Simulation summary

When La5YO9 (space group R3) is calculated with PBEsol, the calculated lowest direct bandgap is 3.951 eV.